Computed values

Co4CuPt3Ni6 (P1)
functional: PBEsol
crystallographic density Dx: 12.66 g/cc
mean distance to the closest neighbouring atom: 2.484 Å
cell length a: 4.401 Å
lattice parameter b: 6.697 Å
cell parameter along the c axis: 6.714 Å
mean nearest-neighbour (NN) distance of platinum for a coordination number of 12: 2.554 Å

Ta2AlC MAX phase, substitutional Co on the Ta site (Co_Ta), substituted fraction x = 1/16
functional: r2SCAN+rVV10
energy of substitution: 2.52 eV

Ba1 Ge2 La1 (Cmcm, No. 63)
functional: HSE06
formation energy from the elements: -0.79 eV atom⁻¹

I12 Ni1 Sc7 (R-3, No. 148)
functional: BLYP
highest spin magnetic moment among all atomic sites: 0.582 μ_B

Cu1 Ga1 Hf1 Pd1 (F-43m, No. 216), (110)-oriented surface, 8.8 Å slab
functional: r2SCAN
work function: 4.34 eV

Cs2 Mn3 Te4 (Ibam, No. 72), substitutional As on the Te site (As_Te), substituted fraction x = 1/16
functional: HSE06
remark: not the ground state
calculated widest gap in the density of states around EF: 1.139 eV
total spin magnetic moment of the cell: 59 μ_B
highest spin magnetic moment among all atomic sites: 4.516 μ_B

Sc3In2AlN6 (Pm), neutral N vacancy (site 2 of 6), 48-atom cell, from the pure elements
functional: HSE06
remark: doubtful: it includes the strain energy of another functional's geometry
defect formation energy: 3.21 eV

Au1 In3 Zr4 (P4/mmm, No. 123), (110)-oriented surface, 6.6 Å slab
functional: PBEsol
surface energy σ: 1.48 J m⁻²

B1 S5 Y6 (C2/m, No. 12), neutral interstitial S (S_i), 36-atom simulation cell
functional: PBEsol
N(E) within ~0.4 eV of EF: 0.329 states/eV per atom

RbNa2TaSe4 (I-42m), (100) surface, 3.8 Å film
functional: HSE06
EA: 3.11 eV

Ga4 In2 Se1 Te5, neutral Se on the Te site (Se_Te) (site 5 of 5) in a sheet, 36-atom supercell, referenced to the pure elements
functional: r2SCAN+SOC
remark: doubtful: it includes the strain energy of another functional's geometry
defect formation energy: -0.40 eV

La2 Ni1 Y1 (P4mm, No. 99), (110)-oriented surface, 7.4 Å slab
functional: vdW-DF
remark: doubtful: it includes the strain energy of another functional's geometry
surface energy σ: 0.95 J m⁻²